DFT results

formula & symmetry & case & method & remark & electron affinity χ [eV] & lab value \\
\hline
(010) CdMgS$_{2}$ surface & Pmc2$_{1}$ & 14.1-Å-thick slab & BEEF-vdW & - & 4.25 & - \\
(010) CdHRb$_{2}$Sb surface & P2$_{1}$/m & 7.1-Å-thick slab & HISS+SOC & - & 1.57 & - \\
BiSb$_{5}$SeTe$_{8}$ & Cm & atomically thin sheet, 1L & HSE06+D3 & doubtful & 4.15 & - \\
(110) O$_{3}$SrTc surface & C2/m & 10.4-Å-thick slab & DFT (r2SCAN) & - & 3.02 & - \\
BaAu2VSe4 & I222 & (001) surface, 8.3 Å film & hybrid DFT (HSE06) & doubtful: this k-mesh is coarse for a metal & 4.69 & - \\
(010) Cd$_{3}$Te$_{5}$Zn$_{2}$ surface & Cm & 6.7-Å-thick slab & BEEF-vdW & - & 3.94 & - \\
(001) O$_{4}$WZn$_{2}$ surface & C2/c & 8.7-Å-thick slab & HISS & doubtful: the cells may differ in a second way, such as a distortion that only some of them made, so their differences needn't come from the stated change & 3.10 & - \\
(100) CdGeK$_{2}$Se$_{4}$ surface & I$\bar{4}$ & 7.5-Å-thick slab & DFT (PBEsol) & - & 3.84 & - \\
In3Ga3SeTe5 & Cm & sheet, 2 layers & r2SCAN+D4 & doubtful & 3.66 & - \\
(010) Al$_{2}$O$_{3}$ surface & P2$_{1}$/c & 12.0-Å-thick slab & rSCAN & - & 3.70 & Al2O3 (phase not stated): electron affinity = 1 eV \\
S$_{4}$SnTe & - & neutral vacancy on the Sn sublattice in a sheet, cell size N$_{atoms}$ = 36 & DFT (r2SCAN) & - & 6.10 & - \\
InS$_{2}$SiTe & - & atomically thin sheet & DFT (PBEsol) & - & 4.28 & - \\
(001) CdNa$_{2}$Se$_{4}$Si surface & I$\bar{4}$2m & 9.9-Å-thick slab & DFT (r2SCAN) & - & 5.52 & - \\
FTl & Pbcm & atomically thin sheet, 1L & DFT-LDA & - & 2.67 & - \\
(100) As$_{2}$Ga$_{2}$In$_{3}$Sb$_{3}$ surface & I$\bar{4}$m2 & 8.7-Å-thick slab & DFT (r2SCAN) & - & 4.11 & - \\
(001) SiSn surface & I2$_{1}$3 & H-capped slab of thickness 7.1 Å & DFT (r2SCAN) & - & 3.92 & - \\
anti-CdCl2-type Cs2O & R-3m & (11-20) surface, 12.4 Å film & TPSS & - & 1.05 & Cs2O (R-3m): electron affinity = 0.6 eV \\
Cs2MoOBr5 & I4mm & (100) surface, 3.7 Å film & DFT (r2SCAN) & - & 4.24 & - \\
InAl4P4As & R3m & (11-20) surface, 4.0 Å film & DFT (r2SCAN) & - & 3.60 & - \\
(110) wolframite-type MgMoO$_{4}$ surface & - & 7.2-Å-thick slab & HISS & - & 4.22 & - \\
(11$\bar{2}$0) CdMg$_{2}$O$_{4}$Zn surface & P3m1 & 5.0-Å-thick slab & DFT (PBEsol) & - & 3.88 & - \\
avogadrite (BF$_{4}$K) & Pnma & (100) slab, 4.3-Å-thick slab & DFT (r2SCAN) & - & 0.75 & - \\
(11$\bar{2}$0) SSe$_{3}$Zn$_{4}$ surface & P3m1 & 9.8-Å-thick slab & HISS & - & 3.25 & - \\
(100) BLaS$_{3}$ surface & P2$_{1}$/m & 10.0-Å-thick slab & hybrid DFT (HSE06) & - & 3.60 & - \\
(10$\bar{1}$0) Cl$_{6}$SrTh surface & R$\bar{3}$ & 9.8-Å-thick slab & DFT (r2SCAN) & - & 4.05 & - \\
Rb2CdF4 & I4/mmm & (001) surface, 13.8 Å film & DFT (PBEsol) & - & 1.88 & - \\
(010) IrPTe surface & Pca2$_{1}$ & 12.1-Å-thick slab & HISS & - & 4.07 & - \\
hexagonal perovskite RbCoCl3 & P63/mmc & (11-20) surface, 13.8 Å film & r2SCAN+rVV10 & doubtful: the run may have ended in a false, metastable or unconverged electronic or spin state & 4.78 & - \\
(110) Ba$_{2}$O$_{7}$Ta$_{2}$ surface & C2/m & 18.6-Å-thick slab & MGGAC & - & 1.75 & - \\
(110) BaO$_{3}$Pd surface & C2/m & 9.7-Å-thick slab & HISS+SOC & - & 1.61 & - \\
SrZn2As2 & - & (100) film, about 8 Å thick (on the ordered crystal's own axes), with P for the outermost As & hybrid DFT (HSE06) & - & 3.30 & - \\
In2PAs & Cm & (010) surface, 6.3 Å film & hybrid DFT (HSE06) & - & 4.33 & - \\